DFT results

| Compound | Symmetry | Theory | Remark | Result |
|---|---|---|---|---|
| amorphous Fe52Co28B20 | - | DFT (r2SCAN) | a learned potential made the glass | Young's modulus 154.482 GPa |
| Co–Hf glass (85 at.% Co and 15 at.% Hf) | - | DFT (r2SCAN) | a learned potential made the glass; the density missed its lab check | Young's modulus 145.418 GPa; mean coordination by solid-angle shells 12.490; mean bond length by solid-angle shells 2.597 Å |
| amorphous Fe77P23 | - | DFT (r2SCAN) | a learned potential made the glass | Young's modulus 134.869 GPa |
| amorphous Cu59Zr41 | - | DFT (r2SCAN) | a learned potential made the glass; the density missed its lab check | Young's modulus 70.059 GPa; mean coordination by solid-angle shells 12.070; mean bond length by solid-angle shells 2.841 Å |
| amorphous Zr71Hf21P8 | - | DFT (r2SCAN) | a learned potential made the glass | Young's modulus 70.203 GPa |
| Ti–Ni–Ta glass (45 at.% Ti, 32 at.% Ni and 23 at.% Ta) | - | DFT (r2SCAN) | a learned potential made the glass | Young's modulus 102.451 GPa |
| amorphous Zr57Si35Al8 | - | DFT (r2SCAN) | a learned potential made the glass; the density missed its lab check | Young's modulus 124.743 GPa; mean coordination by solid-angle shells 11.703; mean bond length by solid-angle shells 3.007 Å |
| Fe–P glass (85 at.% Fe and 15 at.% P) | - | DFT (r2SCAN) | a learned potential made the glass | Young's modulus 131.008 GPa |
| Ti–Ta–B glass (49 at.% Ti, 20 at.% Ta and 31 at.% B) | - | DFT (r2SCAN) | a learned potential made the glass; the density missed its lab check | Young's modulus 141.019 GPa; mean coordination by solid-angle shells 11.570; mean bond length by solid-angle shells 2.686 Å |
| Co–Fe–B glass (40 at.% Co, 26 at.% Fe and 34 at.% B) | - | DFT (r2SCAN) | a learned potential made the glass | Young's modulus 181.768 GPa |
| Fe–Zr–P glass (82 at.% Fe, 5 at.% Zr and 13 at.% P) | - | DFT (r2SCAN) | a learned potential made the glass; the density missed its lab check | Young's modulus 131.146 GPa; mean coordination by solid-angle shells 12.454; mean bond length by solid-angle shells 2.611 Å |
| amorphous Fe59B29Sc12 | - | DFT (r2SCAN) | a learned potential made the glass; the density missed its lab check | Young's modulus 147.363 GPa; mean coordination by solid-angle shells 11.770; mean bond length by solid-angle shells 2.496 Å |
| Fe–Cu–B glass (61 at.% Fe, 7 at.% Cu and 32 at.% B) | - | DFT (r2SCAN) | a learned potential made the glass | Young's modulus 184.779 GPa |
| Ni–Al–Nb–W glass (59 at.% Ni, 22 at.% Al, 12 at.% Nb and 7 at.% W) | - | DFT (r2SCAN) | a learned potential made the glass; the density missed its lab check | Young's modulus 132.966 GPa; mean coordination by solid-angle shells 12.337; mean bond length by solid-angle shells 2.642 Å |
| Mn₂Fe₇ | P3̄m1 | DFT (r2SCAN) | - | Young's modulus 150 GPa; universal anisotropy index 4.2 |
| Fe–Ta–B glass (71 at.% Fe, 17 at.% Ta and 12 at.% B) | - | DFT (r2SCAN) | a learned potential made the glass; the density missed its lab check | Young's modulus 148.817 GPa; mean coordination by solid-angle shells 12.365; mean bond length by solid-angle shells 2.591 Å |
| Ni–Zr–Si glass (58 at.% Ni, 35 at.% Zr and 7 at.% Si) | - | DFT (r2SCAN) | a learned potential made the glass; the density missed its lab check | Young's modulus 97.979 GPa; mean coordination by solid-angle shells 11.840; mean bond length by solid-angle shells 2.734 Å |
| Fe–Ga–B glass (62 at.% Fe, 17 at.% Ga and 21 at.% B) | - | DFT (r2SCAN) | a learned potential made the glass | Young's modulus 151.527 GPa |
| Ni–Zr–Ta glass (64 at.% Ni, 20 at.% Zr and 16 at.% Ta) | - | DFT (r2SCAN) | a learned potential made the glass; the density missed its lab check | Young's modulus 120.311 GPa; mean coordination by solid-angle shells 11.920; mean bond length by solid-angle shells 2.691 Å |
| CoB glass (atomic ratio Co:B = 80:20) | - | DFT (r2SCAN) | a learned potential made the glass | Young's modulus 157.916 GPa |
| Mo–Ni–P glass (68 at.% Mo, 18 at.% Ni and 14 at.% P) | - | DFT (r2SCAN) | a learned potential made the glass | Young's modulus 152.652 GPa |
| amorphous Ti55N19Zr14Y12 | - | DFT (r2SCAN) | a learned potential made the glass; the density missed its lab check | Young's modulus 92.805 GPa; mean coordination by solid-angle shells 11.083; mean bond length by solid-angle shells 2.883 Å |
| amorphous Ni55N20Al14B11 | - | DFT (r2SCAN) | a learned potential made the glass | Young's modulus 123.786 GPa; mean coordination 9.883; mean bond length 2.400 Å |
| Cu–W–B glass (60 at.% Cu, 18 at.% W and 22 at.% B) | - | DFT (r2SCAN) | a learned potential made the glass; the density missed its lab check | Young's modulus 124.857 GPa; mean coordination by solid-angle shells 11.660; mean bond length by solid-angle shells 2.506 Å |